PBEsol run on fcc Ni finished: magnetic moment = 0.63 μB/atom [measured: saturation moment per atom 0.6 μB (fcc)]
PW91 run on CrSe2, two-dimensional structure, bilayer, 180° twist, Se on top of Se finished: magnetic moment = 0.71 μB/atom
r2SCAN run on MnAs (P63/mmc) finished: magnetic moment = 1.54 μB/atom [measured: saturation moment per atom 1.7 μB (NiAs type, 0 K)]
r2SCAN run on MoSe2Te2V (P3m1, trigonal) finished: magnetic moment = 0.17 μB/atom
PBE+U run on Ag2MnCoO4 (P-3m1), 1 + 1 superlattice (remark: doubtful: the run may have ended in a false, metastable or unconverged electronic or spin state) finished: magnetic moment = 0.97 μB/atom
PBEsol run on CoCu4IrNi2 (Pm, monoclinic), superlattice with 1/1 periodicity finished: magnetic moment = 0.38 μB/atom
SCAN run on CoNiPt (P3m1, trigonal) finished: magnetic moment = 0.94 μB/atom
LDA run on GaGeNi6 (P4/mmm, tetragonal), superlattice with 1/1 periodicity finished: magnetic moment = 0.01 μB/atom